Computed values

| Crystal | System | Theory | Remark | Charge state of lowest formation energy for E_F at the WS2 monolayer VBM [e] | Ground-state defect charge q with ε_F at the monolayer WS2 conduction-band minimum [e] |
|---|---|---|---|---|---|
| extra oxygen atom in an interstitial position near the boundary between HfO2 (amorphous) and WS2 (monolayer) | 0.1 Å into the monolayer WS2 from interface 1, bonded to 1 S at charge 0, bonded to 1 H + 1 Hf at charge -2 | HISS | one site in one model; shallow levels aren't counted; the defect moves or rebonds away from this site | 0.00 | -2 |